Calculated properties

Se on As's site next to Te on As's site in zinc-blende GaAs (F-43m) was studied in r2SCAN, where its relative energy of the most stable configuration found at 5.67 Å separation (q = +2, closest pair set to zero) equals -0.08 eV. Within r2SCAN+rVV10 with HSE06 band edges, In at the Cd position (In_Cd) in Cd₂ZnTe₃ (Cc) (site 4a at 0.0 0.25 0.5) (remark: further charges may be stable) is found to have a N_unpaired (q = +1) of 0.00 and a N_unpaired (q = 0) of 1.